formula & symmetry & case & expt. & functional & result \\
\hline
P$_2$BrCl$_7$ & P2$_1$ & - & - & r2SCAN+D4 & ρ 2.24 g/cm^3 \\
sodium metaniobate & Pnma & - & NaNbO3 (lueshite, Pbcm): density = 4.44 g/cm³ & DFT (r2SCAN) & ρ 4.65 g/cm^3; E$_{coh}$ per atom 5.94 eV/atom \\
SnCuSc & P6$_3$mc & - & - & optB86b-vdW & ρ 6.65 g/cm^3; E$_{compound}$ − E$_{competing}$ phases -107 meV atom⁻¹; DOS at the Fermi level 0.17 per eV per atom \\
Ba4ZnTiOs2O12 & #123 & - & - & DFT (r2SCAN) & ρ 7.86 g/cm^3; E$_{coh}$ per atom 5.68 eV/atom; DOS at the Fermi level 0.081 per eV per atom \\
PdHf$_6$Sb & Fm$\bar{3}$m & - & - & DFT (r2SCAN) & ρ 13.14 g/cm^3; E$_{compound}$ − E$_{competing}$ phases 104 meV atom⁻¹; E$_{coh}$ per atom 5.91 eV/atom; DOS at the Fermi level 0.66 per eV per atom \\
PtV$_2$ & Pnma & ISPIN = 1 & - & DFT (PBE) & ρ 11.43 g/cm^3; E$_{coh}$ per atom 5.71 eV/atom; DOS at the Fermi level 1.72 per eV per atom \\
LuYB$_2$O$_6$ & P2$_1$ & - & - & DFT (PBE) & ρ 5.37 g/cm^3; E$_{compound}$ − E$_{competing}$ phases 24 meV atom⁻¹; E$_{coh}$ per atom 7.02 eV/atom \\
Ru$_2$SrC$_2$ & I4/mmm & - & - & DFT (PBE) & ρ 6.73 g/cm^3; E$_{coh}$ per atom 6.05 eV/atom; DOS at the Fermi level 0.42 per eV per atom \\
Na2CoO3 & Cmc21 & - & - & r2SCAN+rVV10 & ρ 3.07 g/cm^3; E$_{compound}$ − E$_{competing}$ phases 42 meV atom⁻¹; E$_{coh}$ per atom 4.10 eV/atom \\
TlZnK$_4$P$_3$ & P$\bar{6}$ & - & - & DFT (r2SCAN) & ρ 3.09 g/cm^3; E$_{compound}$ − E$_{competing}$ phases 148 meV atom⁻¹; E$_{coh}$ per atom 2.25 eV/atom \\
hexagonal trisodium bismuthide & P6$_3$/mmc & - & density = 3.7 g/cm³ (hexagonal, calculated density) & r2SCAN+rVV10 & ρ 3.81 g/cm^3; E$_{compound}$ − E$_{competing}$ phases -127 meV atom⁻¹; E$_{coh}$ per atom 1.98 eV/atom \\
β1-ZnNi & P4/mmm & - & - & DFT (r2SCAN) & ρ 8.91 g/cm^3; E$_{coh}$ per atom 3.32 eV/atom; DOS at the Fermi level 0.27 per eV per atom \\
Ag$_2$LiSe$_2$ & P$\bar{3}$m1 & - & - & DFT (r2SCAN) & ρ 6.05 g/cm^3; E$_{compound}$ − E$_{competing}$ phases 94 meV atom⁻¹; E$_{coh}$ per atom 2.89 eV/atom; DOS at the Fermi level 0.67 per eV per atom \\
titanium(IV) oxide & P$\bar{3}$m1 & - & TiO2 (phase not stated): cohesive energy = 1913 kJ/mol (enthalpy of atomisation at 298.15 K); TiO2 (tetragonal): density = 4.23 g/cm³ (298 K) & DFT (PBE) & ρ 3.06 g/cm^3; E$_{compound}$ − E$_{competing}$ phases 149 meV atom⁻¹; E$_{coh}$ per atom 6.75 eV/atom \\
CoMnLaGe$_2$ & I$\bar{4}$m2 & - & - & DFT (r2SCAN) & ρ 7.17 g/cm^3; E$_{compound}$ − E$_{competing}$ phases 12 meV atom⁻¹; E$_{coh}$ per atom 4.51 eV/atom; DOS at the Fermi level 0.17 per eV per atom \\
V3CoB2 & Amm2 & - & - & DFT (r2SCAN) & ρ 6.43 g/cm^3; E$_{compound}$ − E$_{competing}$ phases 31 meV atom⁻¹; E$_{coh}$ per atom 5.82 eV/atom; DOS at the Fermi level 0.45 per eV per atom \\
gadolinium(III) sulfide & Pnma & - & density = 6.15 g/cm³ (orthorhombic) & r2SCAN+rVV10 & ρ 6.21 g/cm^3; E$_{compound}$ − E$_{competing}$ phases -48 meV atom⁻¹; E$_{coh}$ per atom 5.95 eV/atom \\
Gd8O5N4H2 & R3m & - & - & DFT (r2SCAN) & ρ 8.50 g/cm^3; E$_{compound}$ − E$_{competing}$ phases 45 meV atom⁻¹; E$_{coh}$ per atom 6.14 eV/atom \\
Ni$_3$Mg$_2$Si Laves phase & - & - & - & DFT (r2SCAN) & ρ 5.41 g/cm^3; E$_{compound}$ − E$_{competing}$ phases -35 meV atom⁻¹; E$_{coh}$ per atom 4.12 eV/atom; DOS at the Fermi level 0.37 per eV per atom \\
(SF2)(N3S3F3) & P1 & - & - & r2SCAN+D4 & ρ 2.25 g/cm^3 \\
MoNbSi$_4$ & P6$_4$22 & - & - & DFT (r2SCAN) & ρ 5.99 g/cm^3; E$_{compound}$ − E$_{competing}$ phases 28 meV atom⁻¹; E$_{coh}$ per atom 5.60 eV/atom; DOS at the Fermi level 0.25 per eV per atom \\
Mn$_2$K$_3$O$_8$ & R$\bar{3}$m & - & - & r2SCAN+U & ρ 2.95 g/cm^3; DOS at the Fermi level 0.29 per eV per atom \\
diiron trioxide & P$\bar{1}$ & - & Fe2O3 (hexagonal, R-3c): density = 5.24 g/cm³ & r2SCAN+U & ρ 4.82 g/cm^3 \\
BaThTi2O6 & P2/c & - & - & r2SCAN+U & ρ 7.21 g/cm^3 \\
ZrMo2GaC2 & P63/mmc & no spin & - & DFT (r2SCAN) & ρ 8.00 g/cm^3; E$_{coh}$ per atom 6.27 eV/atom; DOS at the Fermi level 0.46 per eV per atom \\
PtMn$_3$Li & P2$_1$2$_1$2$_1$ & - & - & DFT (r2SCAN) & ρ 8.33 g/cm^3; E$_{coh}$ per atom 3.69 eV/atom; DOS at the Fermi level 0.514 per eV per atom \\
Fe2TaTe4 & I-42m & - & - & DFT (r2SCAN) & ρ 6.04 g/cm^3; E$_{coh}$ per atom 3.96 eV/atom; DOS at the Fermi level 0.593 per eV per atom \\
VCl3 & Fddd & - & VCl3 (R-3): density = 2.82 g/cm³ (293 K, pyknometry) & r2SCAN+U & ρ 2.70 g/cm^3 \\
PdMnTl$_2$Cl$_6$ & P4/mbm & - & - & r2SCAN+U & ρ 5.27 g/cm^3; E$_{compound}$ − E$_{competing}$ phases 13 meV atom⁻¹ \\
V$_3$B & Pm$\bar{3}$n & - & - & DFT (r2SCAN) & ρ 6.08 g/cm^3; E$_{compound}$ − E$_{competing}$ phases 361 meV atom⁻¹; E$_{coh}$ per atom 5.19 eV/atom; DOS at the Fermi level 1.15 per eV per atom \\
TlNi$_2$Y & Pmma & - & - & DFT (r2SCAN) & ρ 9.51 g/cm^3; E$_{compound}$ − E$_{competing}$ phases 9 meV atom⁻¹; E$_{coh}$ per atom 4.21 eV/atom; DOS at the Fermi level 0.70 per eV per atom \\
FeCaO$_2$ & I4$_1$/amd & - & - & r2SCAN+U & ρ 4.42 g/cm^3; E$_{compound}$ − E$_{competing}$ phases 55 meV atom⁻¹ \\